First-principles data

Task: estimate the GGA-PBEsol result for neutral vanadium on the Ru site in TiV2Ru [F-43m, No. 216] (32-atom cell, μ_i = μ_i(pure element)).
Answer: formation enthalpy 1.15 eV

Q: What does PET-OMat-S (machine-learned potential) give for a neutral vacancy on the Sr sublattice (next to 6 As, 3 Cu and 3 Fe) in Sr3Cu2Fe2As4 [P-3m1, No. 164] (33-atom cell, μ_i = μ_i(pure element))?
A: The formation enthalpy is 2.89 eV.

Q: What does GGA-PBEsol give for neutral Pt on the Zr site in MgZrPtPd [F-43m, No. 216] (32-atom cell, μ_i = μ_i(pure element))?
A: The formation enthalpy is 1.33 eV.

Task: estimate the HSE result for a neutral vacancy on the Ni sublattice in ScRuNiSi2 [I-4m2, No. 119] (25-atom cell, μ_i = μ_i(pure element)) (remark: doubtful: it includes the strain energy of another functional's geometry).
Answer: formation enthalpy 2.66 eV

Task: estimate the HSE result for a neutral V vacancy (site 1 of 2) in V4AuCuC2 [P-6m2] (32-atom cell, from the pure elements) (remark: doubtful: it includes the strain energy of another functional's geometry).
Answer: formation enthalpy 3.56 eV

Task: estimate the r2SCAN+SOC result for neutral Ru on the Ta site in TaRuP [Pnma, No. 62] (24-atom cell, μ_i = μ_i(pure element)) (remark: doubtful: it includes the strain energy of another functional's geometry).
Answer: formation enthalpy 1.36 eV

Task: estimate the SevenNet-0 (machine-learned potential) result for a neutral S vacancy in Cd3S2Se [Immm] (30-atom cell, from the pure elements).
Answer: formation enthalpy 1.47 eV

Q: What does GGA-PBEsol give for a neutral As vacancy in BaNbNiAs2 [I-4m2] (25-atom cell, from the pure elements)?
A: The formation enthalpy is 2.98 eV.

Q: What does vdW-DF2 give for a neutral Li vacancy in LiTiIrSi [F-43m] (64-atom cell, from the pure elements) (remark: doubtful: it includes the strain energy of another functional's geometry)?
A: The formation enthalpy is 0.49 eV.

Q: What does GGA-PBEsol give for a neutral vacancy on the P sublattice (site 1 of 3) in In7GaP3As5 [P1, No. 1] (32-atom cell, μ_i = μ_i(pure element))?
A: The formation enthalpy is 2.35 eV.

Task: estimate the optB88-vdW result for neutral Te on the Se site (site 2 of 4) in TaMo3Se4Te4 [P1, No. 1] (24-atom cell, μ_i = μ_i(pure element)) (remark: doubtful: it includes the strain energy of another functional's geometry).
Answer: formation enthalpy 0.99 eV

Q: What does LDA give for neutral Ni on the Pt site in Ca3Pt2Ni7 [R-3m, No. 166] (36-atom cell, μ_i = μ_i(pure element)) (remark: doubtful: it includes the strain energy of another functional's geometry)?
A: The formation enthalpy is 0.80 eV.